Calculated properties

We ran HSE06-D3(BJ)//r2SCAN+rVV10 on the reaction O-H* + HfCl4 → O-HfCl3* + HCl (first ligand exchange) on Si(100)-(2×1), with one OH and one H on each dimer, and every OH on the same side of the row (1.18 nm² cell) (remark: not checked against measurements) and found that its adsorption energy before reaction (negative if bound) is -1.36 eV, its reaction energy (from the separated reactants to the separated products) is -0.61 eV, its reaction energy (from the separated reactants to the adsorbed products, before desorption) is -0.85 eV and its desorption energy of the gaseous product is 0.25 eV.

When gaseous ScMe (name: methylscandium) is calculated with binary-encounter-Bethe (BEB) theory on Hartree-Fock orbitals with an ωB97M-V threshold (remark: not checked against measurements; its ionization threshold is unsure; Hartree-Fock's electronic state may differ from DFT's; spin-contaminated), the total electron-impact ionization cross section at 50 eV is 8.28 Å², the total electron-impact ionization cross section at 70 eV is 8.19 Å², the total electron-impact ionization cross section at 100 eV is 7.63 Å², the total electron-impact ionization cross section at 200 eV is 5.77 Å², the total electron-impact ionization cross section at 500 eV is 3.29 Å² and the total electron-impact ionization cross section at 1000 eV is 1.98 Å².

We ran scalar-relativistic ωB97M-V on a two-atom system of uncharged K and Ni in free space (lowest-energy state found, with respect to the isolated atoms) (remark: not checked against measurements) and found that its interaction energy (0.2 Å apart) is 9996.9 eV, its interaction energy (0.25 Å apart) is 6195.1 eV, its interaction energy (0.3 Å apart) is 3982.0 eV, its interaction energy (0.35 Å apart) is 2670.4 eV, its interaction energy (0.4 Å apart) is 1871.2 eV and its interaction energy (0.45 Å apart) is 1363.7 eV.

We ran ωB97M-V//ωB97X-D3(BJ) on the gas-phase dissociation OtBu⁻ → Me2CO + CH3⁻ (parent molecule: tert-butoxyl radical) (remark: not checked against measurements) and found that its dissociation energy at 0 K is 1.83 eV.

When an O atom (bonded to 1 In, 1 Ga and 1 Zn at 1.81 to 2.10 Å) in a-InGaZnO (In:Ga:Zn = 2:2:1) (quenched, defect-free, sample ID 2) is calculated with r2SCAN with semicore states (remark: such values missed their lab check; a learned potential made the glass; the sign means little, as η is near 1), the quadrupole coupling C_Q of ¹⁷O is -5.15 MHz.

We ran TASK on r2SCAN geometries on β-Ga₂O₃:Sn (C2/m, [Sn] = 6.3×10²⁰ cm⁻³, on 1.67% of Ga sites) (r2SCAN cell dimensions of the dopant-free crystal, periodic neutral dopants on 6-coordinate sites with O ligands, local point group m, spin-orbit effects excluded) (remark: not checked against measurements) and found that its Fermi level above the conduction band edge is 0.759 eV.

When an O atom (bonded to 1 In, 1 Ga and 1 Zn; 2.44 Å from the defect) at an O vacancy (charge 0; the missing O was bonded to 2 Ga and 1 Zn; nearest metals Ga at 1.4 Å, Ga at 1.5 Å, Zn at 2.8 Å, In at 2.9 Å and In at 3.4 Å) in amorphous InGaZnO4 is calculated with LAK on r2SCAN geometries (remark: such values missed their lab check; a learned potential made the glass; includes a lasting rearrangement of the glass), the quadrupole coupling C_Q of ¹⁷O is 5.35 MHz.

We ran r2SCAN ΔSCF on r2SCAN+rVV10 geometries on a surface Hf atom (bonded to 6 O, and to Cl of the adsorbate; 1.4 Å below the adsorbate-free surface's top heavy atom) beside intact adsorbed TaCl5 on amorphous HfO2 with 6.7 OH per nm² (coverage 0.84 per nm²) (remark: its lab check passed, but had no case like this; one small patch, and a learned potential made the glass; a bond of the surface opens; less sure for a transition metal in a compound) and found that its core-level Hf 4f7/2 binding-energy shift (relative to the substrate's own line) is 0.75 eV, its initial-state part of the Hf 4f7/2 shift (relative to the substrate's own line) is 0.64 eV and its final-state (screening) part of the Hf 4f7/2 shift (relative to the substrate's own line) is 0.11 eV.

We ran PBE0-D3(BJ)//ωB97X-D3(BJ) on O⁺ fragment ion production via e⁻ + SO₂Br₂ → SOBr₂ + O⁺ + 2e⁻ in the gas phase (remark: not checked against measurements) and found that its thermochemical threshold energy at 0 K is 17.75 eV.

We ran PBE0-D4//rev-vdW-DF2 on solid Ti(NO3)4 (molecular crystal, space group P21/c, 4 formula units per primitive cell) (remark: the same calculation in rev-vdW-DF2 missed its lab check on differences between like compounds) and found that its static sublimation energy (no vibrations) is 67.9 kJ/mol, its sublimation enthalpy at 298 K is 62.6 kJ/mol and its D4 dispersion part of the static sublimation energy is 74.2 kJ/mol.

We ran PBEsol + Landauer transport on the Σ21 (4-21)[11-2] symmetric tilt grain boundary in fcc Au (remark: the same calculation in r2SCAN missed its lab check) and found that its specific resistance is 0.263 fΩ m², its mean electron reflection probability is 18.9 % and its Landauer conductance per area is 0.7167 ×10¹⁵ S/m².

We ran r2SCAN+rVV10 on one CO₂ molecule on unsupported monolayer h-BN containing a four-vacancy cluster (one N site and its three first neighbors) with substitutional O at its 6 edge sites (in its well within the opening) and found that its calculated gap between the filled and empty levels at Γ (in a periodic sheet of 68 atoms) is 5.44 eV.

When splitting of Al(CH₃)Br* into co-products AlBr* and CH₃* on the (110) face of tungsten is calculated with optB88-vdW//rev-vdW-DF2 (remark: this method puts whole depositions too far uphill; a bond is so stretched that an adsorbate may be little more than its pieces), the reaction energy (each species adsorbed separately) is -0.01 eV.

When SiI₃CH₂CHCH₂ adsorbed on Si-terminated IrSi(011) (axes b < a < c) is calculated with r2SCAN+rVV10//rev-vdW-DF2 (remark: the same calculation in rev-vdW-DF2 missed its lab check), the adsorption energy (negative if bound) is -1.96 eV and the formation energy (against CH4(g), SiH4(g), HI(g) and H2(g)) is -0.88 eV.

When a two-atom system of uncharged Nb and Ba in free space (lowest-energy state found, with respect to the isolated atoms) is calculated with scalar-relativistic r2SCAN (remark: not checked against measurements), the interaction energy (1.4 Å apart) is 53.31 eV, the interaction energy (1.5 Å apart) is 35.08 eV, the interaction energy (1.6 Å apart) is 22.65 eV, the interaction energy (1.8 Å apart) is 8.695 eV, the interaction energy (2 Å apart) is 2.658 eV and the interaction energy (2.2 Å apart) is 0.024 eV.

When a freestanding 0.69-nm-thick (110)-oriented thin film of cubic AlPt (P2₁3) (12 atomic layers, Al termination top and bottom, bulk-truncated d12 = 0.65 Å to the mixed Al/Pt layer, 300 K, I ∥ [001]) is calculated with DFT (r2SCAN) (remark: not checked against measurements), the ballistic conductance per width is 5.10 G₀/nm, the ballistic conductance per cross-sectional area is 0.573 ×10¹⁵ S/m², the ratio to the bulk's ballistic conductance per area is 2.84 and the ratio to the bulk's conductivity (at the same constant relaxation time) is 2.05.

We ran RPA@PBEsol//r2SCAN+rVV10 on the reaction H(surface) + HI(g) → I(surface) + H2(g) on H-terminated Ge(111) (one H per top Ge atom) with 4.8 H per nm² replaced by I (surface area of 1.25 nm² per cell) (remark: r2SCAN+rVV10 missed its lab check on metals) and found that its mean reaction energy (from zero up to this coverage) is -0.98 eV.

When the splitting of the Ge–H bond in GeH(GeH₃)₂–H (a cluster mimicking Ge) on reaction with HF under aqueous conditions (with 4 extra water molecules treated explicitly, 1 mol L⁻¹ etchant, direct pathway involving no adduct) is calculated with ωB97M-V/C-PCM//B3LYP-D4 (remark: this method missed its lab check), the Gibbs energy of the reactant complex relative to the separated reactants (25 °C) is 47.7 kJ/mol, the Gibbs energy of the transition state relative to the separated reactants (Ge-F forms, Ge-H breaks and 5 H transfers, 25 °C) is 156.9 kJ/mol and the Gibbs energy of the product complex relative to the separated reactants (25 °C) is 38.5 kJ/mol.

When Si_Ti in hexagonal titanium (P6₃/mmc) is calculated with DFT (r2SCAN), the magnetic moment of Si is 0.0 μB, the relaxation volume is -7.2 Å³ and the shortest Si-Ti distance is 2.79 Å.

We ran PBE0-D3(BJ)//ωB97X-D3(BJ) on gaseous ZnMe(GeH3) (name: (germyl)(methyl)zinc) (remark: not checked against measurements) and found that its vertical ionization energy is 8.94 eV, its adiabatic ionization energy is 8.42 eV, its adiabatic electron affinity is 0.08 eV and its anion vertical detachment energy is 0.80 eV.

We ran ωB97X-D3(BJ) on gaseous Rh(CO)2⁺ (singlet, cation of: dicarbonylrhodium) (remark: a ground state's spin is unsure) and found that its zero-point energy is 0.452 eV, its lowest harmonic wavenumber is 112 cm-1 and its highest harmonic wavenumber is 2292 cm-1.

When the third intermediate in the aqueous cleavage of the Si-N bond of Si(NH2)2F-NHSiH3 (a cluster model of silicon nitride) by H3PO4 (4 further explicit waters, etchant at 1 mol/L, associative path; at this point: adduct) is calculated with ωB97M-V/SMD//B3LYP-D4, the Si-N Wiberg bond order (bond to the leaving group) is 0.69, the intrinsic atomic orbital charge on the central Si is 1.81 e and the intrinsic atomic orbital charge on the leaving N is -1.20 e.

We ran r2SCAN with HSE06 band edges on Co_Be in wurtzite beryllium monoxide (P6₃mc) (atoms exchanged with reservoirs of the pure elements) (remark: not checked against measurements) and found that its formation energy with Fermi level in mid gap is 4.92 eV and its most stable charge with Fermi level in mid gap is 0.00 e.

When the reaction [CH3S]* + Ru(EtCp)2 → EtCp* + [CH3S]Ru(EtCp) (Ru(EtCp)2 = bis(ethylcyclopentadienyl)ruthenium) at a full inhibitor layer of methanethiol (bound by MeSH → CH3S* + ½ H2; 6.1 per nm²), less one molecule per cell, on bare Cu(111) (1.48 nm² cell) is calculated with rev-vdW-DF2//r2SCAN+rVV10 (remark: not checked against measurements; a lower path may exist; from a constrained structure, not a true saddle; the products lie above the transition state), the transition-state energy (relative to the separated reactants) is 2.20 eV.

When the O_N-Oᵢ complex in beta-trisilicon tetranitride (charge 0, spin 1/2, on the N site with 3 Si at a mean 1.73 Å, about Cs symmetry, nucleus: N with 3 Si at 1.74 Å, 2.63 Å from the atom with the most spin) is calculated with DD-PBE0 on HSE06 geometries, the isotropic ¹⁴N hyperfine coupling a is 0.38 MHz, the axial ¹⁴N hyperfine coupling b (A∥ = a + 2b) is 0.94 MHz, the quadrupole coupling eQVzz/h of ¹⁴N is -2.66 MHz and the net spin on the atom (in its Voronoi cell) is 0.012 electrons.

We ran dielectric-dependent range-separated hybrid r2SCAN on substitutional Nb on the S site in freestanding 2H-WS₂ monolayer (remark: such values missed their lab check) and found that its transition level above valence band (+1/0) is 1.11 eV, its transition level below conduction band (+1/0) is 1.82 eV, its transition level relative to the vacuum level (+1/0) is -5.32 eV, its transition level above valence band (0/-1) is 2.66 eV, its transition level below conduction band (0/-1) is 0.27 eV and its transition level relative to the vacuum level (0/-1) is -3.78 eV.

We ran scalar-relativistic Hartree-Fock on a two-atom system of uncharged Al and K in free space (lowest-energy state found, with respect to the isolated atoms) (remark: not checked against measurements) and found that its interaction energy (1.5 Å apart) is 13.97 eV, its interaction energy (1.6 Å apart) is 10.31 eV, its interaction energy (1.8 Å apart) is 5.924 eV, its interaction energy (2 Å apart) is 3.513 eV, its interaction energy (2.2 Å apart) is 2.056 eV and its interaction energy (2.4 Å apart) is 1.157 eV.

When gaseous AlBr3(PMe3) (name: tribromo(trimethylphosphine)aluminium) is calculated with binary-encounter-Bethe (BEB) theory on Hartree-Fock orbitals with an ωB97M-V threshold (remark: not checked against measurements), the electron-impact ionization rate coefficient (Maxwellian electrons, kT = 2 eV) is 8.1e-16 m³/s, the electron-impact ionization rate coefficient (Maxwellian electrons, kT = 3 eV) is 6.5e-15 m³/s, the electron-impact ionization rate coefficient (Maxwellian electrons, kT = 5 eV) is 4.1e-14 m³/s and the electron-impact ionization rate coefficient (Maxwellian electrons, kT = 10 eV) is 2e-13 m³/s.

When the (0001) double Shockley stacking fault (6,2) in hexagonal carborundum (P6₃mc) (4H, Zhdanov sequence towards the Si face, in-plane biaxial compression of 2%, periodic images of the fault 51 Å apart) is calculated with HSE06 on r2SCAN geometries (remark: not checked against measurements), the calculated band gap narrowing is 0.638 eV, the valence band edge relative to the perfect crystal's is 0.030 eV, the conduction band edge relative to the perfect crystal's is -0.608 eV and the calculated band gap without the fault is 2.986 eV.

We ran DFT (r2SCAN) on an O vacancy with added S near the interface of amorphous SiO2 on amorphous InGaZnO4 (0.8 Å into the amorphous InGaZnO4 from interface 1) (remark: one site in one model; a metastable level in HSE06; the glass itself may hold the carrier; the same calculation in HSE06 missed its lab check) and found that its transition level above valence band of amorphous InGaZnO4 (+3/+2) is 0.74 eV, its transition level above valence band of amorphous InGaZnO4 (+2/+1) is 1.13 eV and its transition level above valence band of amorphous InGaZnO4 (+1/0) is 0.54 eV.

When a 3-atom Au cluster on α-cristobalite SiO2(101) with 4.9 F per nm² (lowest flat-lying form) is calculated with r2SCAN+rVV10 (remark: the flat form isn't level), the shortest Au-Au distance within the cluster is 2.50 Å, the shortest distance to a surface F atom is 2.66 Å, the net Bader charge on the cluster is 0.04 e, the net Hirshfeld spin moment on the cluster is 0.9 μB and the adhesion energy against the free cluster frozen in this shape (positive if bound) is 0.69 eV.

When the Be_Ga-O_N complex in alpha-gallium mononitride (charge 0, C3v symmetry, local vibrational mode: the 3rd highest of 4, 2-fold degenerate, in a phonon gap) is calculated with DFT (r2SCAN), the share of the mode's kinetic energy (on the defect's Be) is 0.24, the share of the mode's kinetic energy (on an N 1.73 Å from the defect's Be, the higher in share of 2 such) is 0.16, the share of the mode's kinetic energy (on an N 1.73 Å from the defect's Be, the lower in share of 2 such) is 0.16, the share of the mode's kinetic energy (on an N 1.74 Å from the defect's Be) is 0.16 and the share of the mode's kinetic energy (on the defect's O) is 0.08.